{"formula": "CuNi2Co", "sg": "R-3m", "case": "(11-20) face, 6.2 Å thick layer", "xc": "r2SCAN", "E_vac − E_F [eV]": 4.43}
{"formula": "PdPt3W2", "sg": "Pmm2", "case": "(110) face, 4.5 Å thick layer", "xc": "r2SCAN", "E_vac − E_F [eV]": 5.11}
{"formula": "Pt2FeTi", "sg": "I4/mmm", "case": "(100) face, 3.8 Å thick layer", "xc": "WC", "remark": "doubtful", "E_vac − E_F [eV]": 4.41}
{"formula": "PdBaSi", "sg": "P2_13", "case": "(001) face, 13.3 Å thick layer", "xc": "MS-B86bl", "E_vac − E_F [eV]": 2.69}
{"formula": "SnIn", "sg": "P-6m2", "case": "(11-20) face, 9.7 Å thick layer", "xc": "LDA", "E_vac − E_F [eV]": 4.02}
{"formula": "ZnPdZrMg", "sg": "F-43m", "case": "(110) face, 18.3 Å thick layer", "xc": "HSE06", "E_vac − E_F [eV]": 3.87}
{"formula": "Ag7Au2", "sg": "P-62m", "case": "(10-10) face, 20.6 Å thick layer", "xc": "HSE12s", "remark": "doubtful", "E_vac − E_F [eV]": 4.41}
{"formula": "NpB12", "sg": "Fm-3m", "case": "(001) face, 7.4 Å thick layer", "xc": "r2SCAN", "E_vac − E_F [eV]": 5.22}
{"formula": "GaCu2La2", "sg": "P4/mbm", "case": "(101) face, 5.2 Å thick layer", "xc": "r2SCAN", "E_vac − E_F [eV]": 2.52}
{"formula": "NiS2", "case": "(100) surface slab, around 9 angstroms thick, outermost sulfur swapped out for tellurium", "xc": "r2SCAN", "E_vac − E_F [eV]": 4.42}
{"formula": "GaPtCoMn", "sg": "F-43m", "case": "(110) face, 6.3 Å thick layer", "xc": "HSEsol", "E_vac − E_F [eV]": 4.80}
{"formula": "Al4GaIr", "sg": "I4_1/amd", "case": "(010) face, 4.2 Å thick layer", "xc": "r²SCAN+rVV10+SOC", "E_vac − E_F [eV]": 4.51}
{"formula": "LiO3", "sg": "Imm2", "case": "(100) face, 6.8 Å thick layer", "xc": "MS1", "E_vac − E_F [eV]": 5.09}
{"formula": "Rh2Ta", "sg": "Cmmm", "case": "(100) face, 5.8 Å thick layer", "xc": "PBEsol", "E_vac − E_F [eV]": 4.76}
{"formula": "Nb2Ti", "sg": "I4/mmm", "case": "(001) face, 9.6 Å thick layer", "xc": "HSE06", "E_vac − E_F [eV]": 3.70}
{"formula": "Al2AuTi3", "sg": "P4/mmm", "case": "(110) face, 6.0 Å thick layer", "xc": "vdW-DF3-opt1", "E_vac − E_F [eV]": 4.29}
{"formula": "PdBiTe", "sg": "P213", "case": "(001) surface, 13.3 Å film", "xc": "vdW-DF3-opt1", "E_vac − E_F [eV]": 4.62}
{"formula": "Zn2ZrMg", "case": "(110) surface slab, around 9 angstroms thick, outermost magnesium swapped out for indium", "xc": "HISS", "E_vac − E_F [eV]": 4.07}
{"formula": "Sc3Ru3Ge2Si", "sg": "P-62m", "case": "(10-10) surface, 12.0 Å film", "xc": "WC", "E_vac − E_F [eV]": 3.69}
{"formula": "TiZrB4", "sg": "P6/mmm", "case": "(11-20) face, 7.7 Å thick layer", "xc": "LDA", "E_vac − E_F [eV]": 4.48}
{"formula": "Hf3TiIn", "sg": "Cmcm", "case": "(001) surface, 8.7 Å film", "xc": "PBEsol", "E_vac − E_F [eV]": 4.04}
{"formula": "CoTa2Si2", "sg": "C2/m", "case": "(100) face, 16.8 Å thick layer", "xc": "optPBE-vdW", "E_vac − E_F [eV]": 4.50}
{"formula": "CrNb3", "sg": "Fm-3m", "case": "(110) face, 9.0 Å thick layer", "xc": "HISS", "E_vac − E_F [eV]": 4.55}
{"formula": "Hf4Sb2AsP", "case": "(11-20) surface slab, approximately 8 Å thick", "xc": "PBEsol", "E_vac − E_F [eV]": 4.16}
{"formula": "ReMoS3Te", "sg": "Pmn2_1", "case": "atomically thin sheet, 2 layers thick", "xc": "HSE06+D3(BJ)", "remark": "doubtful", "E_vac − E_F [eV]": 4.39}
{"formula": "AlNiIrZr", "sg": "F-43m", "case": "(110) face, 8.8 Å thick layer", "xc": "r2SCAN", "E_vac − E_F [eV]": 4.08}
{"formula": "Ti2NiAl3", "sg": "P63/mmc", "case": "(10-10) surface, 8.8 Å film", "xc": "HSE12s", "remark": "doubtful", "E_vac − E_F [eV]": 4.01}
{"formula": "InAgAu", "sg": "I4mm", "case": "(110) face, 11.2 Å thick layer", "xc": "PBEsol", "remark": "doubtful", "E_vac − E_F [eV]": 4.41}
{"formula": "Al3Fe2Mn", "case": "(101) surface slab, ~8 Å slab cut parallel to the {310} planes of the cubic parent structure", "xc": "optB86b-vdW", "E_vac − E_F [eV]": 4.32}
{"formula": "Ir8Pd", "sg": "I4/mmm", "case": "(110) surface, 11.5 Å film", "xc": "r2SCAN", "E_vac − E_F [eV]": 5.64}
{"formula": "FeY2C2", "sg": "C2/m", "case": "(010) face, 10.0 Å thick layer", "xc": "v2-sregTM", "E_vac − E_F [eV]": 3.54}
{"formula": "Ni5Ti", "sg": "Cmmm", "case": "(010) face, 5.3 Å thick layer", "xc": "PBEsol", "E_vac − E_F [eV]": 4.66}